When Ag₂CdGeTe₄ [No. 121] is calculated with r2SCAN, the frequency of the lowest Γ-point optical mode (negative values denote imaginary frequencies) is 27.38 1/cm.
We ran PET-OMat-S (machine-learned potential) on CdHg4STe4 [Imm2] and found that its modulus of rigidity (Hill average) is 13.98 GPa, its VRH Young's modulus is 37.00 GPa, its Voigt-Reuss-Hill Poisson ratio ν_VRH is 0.323, its longitudinal wave speed cL in a polycrystal is 2.766 km s⁻¹, its polycrystalline transverse sound velocity is 1.415 km s⁻¹ and its Debye temperature derived from elastic moduli is 144.8 K.
We ran r2SCAN on Ba₂TlTaO₆ [No. 225] and found that its formation energy is -2.71 eV/atom.
When Li₂BrClF₈ [No. 81] is calculated with PET-MAD-S 1.6 (machine-learned potential) (remark: doubtful: it relaxed to a cell whose proportions differ from the given one's by over 8%), the modulus of rigidity (Hill average) is 8.88 GPa, the VRH Young's modulus is 22.79 GPa, the highest zone-center phonon frequency of the computed cell is 560.5 1/cm, the Voigt-Reuss-Hill Poisson ratio ν_VRH is 0.283, the longitudinal wave speed cL in a polycrystal is 3.307 km s⁻¹ and the polycrystalline transverse sound velocity is 1.818 km s⁻¹.